{"formula": "HfTeO5", "sg": "C2/c", "case": "(110)-oriented surface", "xc": "r2SCAN+rVV10", "remark": "may be polar", "surface energy [J/m^2]": 1.6}
{"formula": "YRh4B4", "sg": "P42/nmc", "case": "(001) surface", "xc": "r2SCAN", "remark": "on (001), nearest to Rh and Y", "adsorption energy ΔE_ads of CH4 dissociated into neighboring fragments, calculated with r2SCAN [eV]": 0.38}
{"formula": "WYO4", "sg": "Cmmm", "xc": "r2SCAN+U", "maximum magnetic moment on an individual atom [μB]": 0.44, "saturation magnetization [T]": 0.00, "energetic preference for ferromagnetism over the lowest-lying alternative ordering [meV per magnetic atom]": -1}
{"formula": "ZnCu2SiSe3S", "sg": "Pc", "xc": "HSE06", "net magnetization [Bohr magnetons per atom]": 0.0}
{"formula": "Nd2CaTe4", "sg": "I-42d", "xc": "G0W0 from r2SCAN", "remark": "4f levels left out", "theoretical fundamental band gap from G₀W₀ [eV]": 2.12}
{"formula": "half-Heusler SnPdZr", "case": "(100)-oriented surface", "xc": "r2SCAN", "remark": "may be polar", "surface energy [J/m^2]": 1.7}
{"formula": "zinc-blende GaSb", "sg": "F-43m", "xc": "r2SCAN", "elongation of the equilibrium morphology": 1, "flatness of the minimum-surface-energy crystal shape": 1, "average surface energy of the equilibrium crystal shape [J/m^2]": 0.582, "formation energy of a 5 nm nanoparticle [eV per atom]": -0.102, "degree of sphericity of the equilibrium crystal habit": 0.94}
{"formula": "Mo6Fe7", "sg": "R-3m", "xc": "r2SCAN", "volume per atom [A^3/atom]": 13}
{"formula": "AlAg2BS4", "sg": "I-4", "xc": "the study of doping limits (r2SCAN, against HSE06's band edges)", "upper limit of the Fermi level under n-type doping, measured down from the CBM [eV]": 1.66}
{"formula": "Y4Zn3In", "sg": "R-3m", "case": "face: (1 0 0)", "xc": "r2SCAN", "minimum surface energy among terminations of the (100) plane [J/m^2]": 1.22}
{"formula": "tristrontium aluminate", "sg": "I4/mmm", "xc": "the study of doping limits (r2SCAN, against HSE06's band edges)", "upper limit of the Fermi level under n-type doping, measured down from the CBM [eV]": 0.621, "p-type doping limit above the VBM [eV]": 0.41}
{"formula": "ZrTe4", "sg": "P2_1/m", "xc": "r2SCAN", "incompressibility [GPa]": 15}